Calculated properties

Compound & Case & Functional & Remark & Result \\
\hline
subsurface S interstitial at the Si-terminated Mo$_{3}$Si(110) surface & 1.5 S atoms/nm², most stable site up to 2.15 Å deep & RPBE on rescaled rev-vdW-DF2 geometries & the same calculation in rev-vdW-DF2 missed its lab check on pure metals; a host atom moved far off its site; metastable, as a structure with a displaced host atom lies lower & S incorporation energy referenced to gaseous H$_{2}$S minus H$_{2}$ (negative means exothermic) 3.14 eV; energy relative to the adsorbed state S* 4.52 eV \\
O incorporated interstitially just under the mixed Si–Ti termination of Ti$_{5}$Si$_{3}$(0001) & 2.1 O atoms/nm², most stable site up to 2.15 Å deep & BEEF-vdW on rescaled rev-vdW-DF2 geometries & the same calculation in rev-vdW-DF2 missed its lab check on pure metals & O incorporation energy referenced to gaseous H$_{2}$O minus H$_{2}$ (negative means exothermic) -3.15 eV; energy relative to the adsorbed state O* -0.17 eV \\
subsurface interstitial B under the Ir(100) surface & 1.7 B atoms/nm², most stable site up to 2.15 Å deep & rev-vdW-DF2 & this method missed its lab check on pure metals; the real surface reconstructs, unlike this one; a host atom moved far off its site & boron absorption energy (gas reference: BH$_{3}$ minus 3/2 H$_{2}$, negative for exothermic uptake) -0.47 eV; energy relative to the adsorbed state B* 2.00 eV \\
interstitial hydrogen in the subsurface region of TiN(100) & 1.4 H atoms/nm², most stable site 2.15 to 4.3 Å deep & rev-vdW-DF2 & this method missed its lab check on pure metals & E$_{abs}$ = E(host + H) − E(host) − ½ E(H$_{2}$, gas) 2.36 eV \\